DFT (r2SCAN) gives Ga$_{2}$PdNi (P2$_{1}$) a product of resistivity and electron mean free path along the least favourable axis of 19.5 ×10⁻¹⁶ Ω m².
DFT (r2SCAN) predicts that SrCu2Si (R-3m) has a product of resistivity and electron mean free path along the least favourable axis of 29.5 ×10⁻¹⁶ Ω m².
DFT (r2SCAN) gives LaTa2Ni9 (R-3m) a product of resistivity and electron mean free path along the least favourable axis of 20.0 ×10⁻¹⁶ Ω m².
DFT (r2SCAN) predicts that RhNb$_{2}$Hf$_{2}$ (I4/mmm) has a product of resistivity and electron mean free path along the least favourable axis of 22.7 ×10⁻¹⁶ Ω m².
DFT (r2SCAN) predicts that LiCu6Al (P-6m2) has a product of resistivity and electron mean free path along the least favourable axis of 12.3 ×10⁻¹⁶ Ω m².
DFT (r2SCAN) predicts that ZrMoP (Pnma) has a product of resistivity and electron mean free path along the least favourable axis of 16.7 ×10⁻¹⁶ Ω m².
DFT (r2SCAN) gives Y6SnAs2S3 (C2/m) a product of resistivity and electron mean free path along the least favourable axis of 25.1 ×10⁻¹⁶ Ω m².
DFT (r2SCAN) gives Sn$_{4}$Ni$_{4}$La$_{3}$ (Immm) a product of resistivity and electron mean free path along the least favourable axis of 36.7 ×10⁻¹⁶ Ω m².
DFT (r2SCAN) predicts that Nb$_{4}$Ta$_{3}$Zr (P4/mmm) has a product of resistivity and electron mean free path along the least favourable axis of 5.15 ×10⁻¹⁶ Ω m².
DFT (r2SCAN) gives In$_{3}$AgLa$_{2}$ (P3m1) a product of resistivity and electron mean free path along the least favourable axis of 242 ×10⁻¹⁶ Ω m².
r2SCAN+U predicts that Mn$_{4}$LaSr$_{3}$O$_{12}$ (P-42m) has a product of resistivity and electron mean free path along the least favourable axis of 48.9 ×10⁻¹⁶ Ω m² and a spin polarization of the current of 100 %.
r2SCAN+rVV10 gives Bi$_{6}$PtIr (C2/m) a product of resistivity and electron mean free path along the least favourable axis of 33.3 ×10⁻¹⁶ Ω m².
DFT (r2SCAN) gives ordered Ba$_{0.75}$Ca$_{0.25}$Zn$_{2}$ (P3m1) a product of resistivity and electron mean free path along the least favourable axis of 29.6 ×10⁻¹⁶ Ω m².
DFT (r2SCAN) predicts that IrNa$_{2}$Rb$_{3}$O$_{6}$ (C2/m) has a product of resistivity and electron mean free path along the least favourable axis of 107 ×10⁻¹⁶ Ω m² and a spin polarization of the current of 100 %.
r2SCAN+rVV10 gives BiLa$_{4}$SbTe$_{2}$ (P2/m) a product of resistivity and electron mean free path along the least favourable axis of 24.8 ×10⁻¹⁶ Ω m².
DFT (r2SCAN) predicts that Ga$_{9}$Rh$_{2}$Sr (P6/mmm) has a product of resistivity and electron mean free path along the least favourable axis of 38.8 ×10⁻¹⁶ Ω m².
DFT (r2SCAN) predicts that Ta$_{2}$SiC (P6$_{3}$/mmc) has a product of resistivity and electron mean free path along the least favourable axis of 18.4 ×10⁻¹⁶ Ω m².
DFT (r2SCAN) gives Pd$_{4}$LaGe (Cmmm) a product of resistivity and electron mean free path along the least favourable axis of 24.2 ×10⁻¹⁶ Ω m².
DFT (r2SCAN) predicts that Pd6Ag5Au (Cmmm) has a product of resistivity and electron mean free path along the least favourable axis of 14.4 ×10⁻¹⁶ Ω m².
DFT (r2SCAN) gives PdZr$_{2}$Si$_{2}$ (C2/m) a product of resistivity and electron mean free path along the least favourable axis of 29.5 ×10⁻¹⁶ Ω m².
DFT (r2SCAN) gives LuAlB4 (Pbam) a product of resistivity and electron mean free path along the least favourable axis of 34.4 ×10⁻¹⁶ Ω m².
r2SCAN+rVV10 gives AgTe5 (Cm) a product of resistivity and electron mean free path along the least favourable axis of 125 ×10⁻¹⁶ Ω m².
DFT (r2SCAN) gives MnPd3Sb (P4/mmm) a product of resistivity and electron mean free path along the least favourable axis of 18.6 ×10⁻¹⁶ Ω m² and a spin polarization of the current of 50 %.
DFT (r2SCAN) predicts that Ag$_{9}$La$_{2}$Ca (R-3m) has a product of resistivity and electron mean free path along the least favourable axis of 30.0 ×10⁻¹⁶ Ω m².